near-interface V_O in a HfO<sub>2</sub>/SiO<sub>2</sub>/Si(110) heterostructure, 0.5 Å into the amorphous SiO2 from interface 1, the upper (110) face of Si against SiO2, total charge 0, reaction: Si-Si + H2O → Si-OH + H-Si by HISS (remark: one path at one site in one model; more than one step, with one saddle converged; not checked against measurements) -> apparent reaction barrier measured from the isolated neutral site and gaseous H<sub>2</sub>O 3.39 eV